First-principles data

- ScAl7N8 [Cm], B on Sc's site, an ordered alloy: HSE06 distance from the B atom to its nearest neighbour, N (charge +1) 1.53 Å, displacement of the B atom from the lattice site (charge +1) 0.43 Å